Simulation summary

compound  symmetry  theory  bulk modulus [GPa]
Li2OsZn3  P-3m1  r²SCAN  94
Ni2SiP  Pmn21  r²SCAN  163